Calculated properties

At the r²SCAN+rVV10 level, brushite CaHPO4·2H2O shows a per-axis rms displacement of Ca atoms from equilibrium at 0 K of 0.049 Å, a per-axis rms displacement of H atoms from equilibrium at 0 K of 0.138 Å, a per-axis rms displacement of P atoms from equilibrium at 0 K of 0.043 Å and a per-axis rms displacement of O atoms from equilibrium at 0 K of 0.067 Å. At the r²SCAN level, alpha-RuP4 (space group P21/c) shows a per-axis rms displacement of Ru atoms from equilibrium at 0 K of 0.030 Å and a per-axis rms displacement of P atoms from equilibrium at 0 K of 0.042 Å. At the r²SCAN+U level, rhombohedral La2CoMnO6 shows a per-axis rms displacement of La atoms from equilibrium at 0 K of 0.034 Å, a per-axis rms displacement of Co atoms from equilibrium at 0 K of 0.037 Å, a per-axis rms displacement of Mn atoms from equilibrium at 0 K of 0.034 Å and a per-axis rms displacement of O atoms from equilibrium at 0 K of 0.060 Å. At the r²SCAN level, Nb2F5 (space group Im-3m) shows a per-axis rms displacement of Nb atoms from equilibrium at 0 K of 0.033 Å and a per-axis rms displacement of F atoms from equilibrium at 0 K of 0.062 Å. According to r²SCAN, MgMnMo2N4 (space group P2/c) has a per-axis rms displacement of Mg atoms from equilibrium at 0 K of 0.047 Å, a per-axis rms displacement of Mn atoms from equilibrium at 0 K of 0.044 Å, a per-axis rms displacement of Mo atoms from equilibrium at 0 K of 0.027 Å and a per-axis rms displacement of N atoms from equilibrium at 0 K of 0.049 Å. According to r²SCAN+rVV10, CuCrP2S6 (space group P2_1/c) has a per-axis rms displacement of Cu atoms from equilibrium at 0 K of 0.057 Å, a per-axis rms displacement of Cr atoms from equilibrium at 0 K of 0.044 Å, a per-axis rms displacement of P atoms from equilibrium at 0 K of 0.046 Å and a per-axis rms displacement of S atoms from equilibrium at 0 K of 0.053 Å. According to r²SCAN, ordered Mn2Ga0.5Al0.5 (space group P-1) has a per-axis rms displacement of Mn atoms from equilibrium at 0 K of 0.045 Å, a per-axis rms displacement of Ga atoms from equilibrium at 0 K of 0.043 Å and a per-axis rms displacement of Al atoms from equilibrium at 0 K of 0.052 Å. According to r²SCAN, BaB6 (space group Pm-3m) has a per-axis rms displacement of Ba atoms from equilibrium at 0 K of 0.033 Å and a per-axis rms displacement of B atoms from equilibrium at 0 K of 0.052 Å. According to r²SCAN, CaMnOS (space group Cmc2_1) has a per-axis rms displacement of Ca atoms from equilibrium at 0 K of 0.050 Å, a per-axis rms displacement of Mn atoms from equilibrium at 0 K of 0.049 Å, a per-axis rms displacement of O atoms from equilibrium at 0 K of 0.059 Å and a per-axis rms displacement of S atoms from equilibrium at 0 K of 0.053 Å. According to r²SCAN+U+rVV10, Fr3Fe2Cl9 (space group P6_3/mmc) has a per-axis rms displacement of Fr atoms from equilibrium at 0 K of 0.044 Å, a per-axis rms displacement of Fe atoms from equilibrium at 0 K of 0.051 Å and a per-axis rms displacement of Cl atoms from equilibrium at 0 K of 0.063 Å. At the r²SCAN+U level, trirutile Ta2VO6 shows a per-axis rms displacement of Ta atoms from equilibrium at 0 K of 0.029 Å, a per-axis rms displacement of V atoms from equilibrium at 0 K of 0.038 Å and a per-axis rms displacement of O atoms from equilibrium at 0 K of 0.054 Å. According to r²SCAN, MgMo2O7 (space group P21/c) has a per-axis rms displacement of Mg atoms from equilibrium at 0 K of 0.052 Å, a per-axis rms displacement of Mo atoms from equilibrium at 0 K of 0.038 Å and a per-axis rms displacement of O atoms from equilibrium at 0 K of 0.069 Å.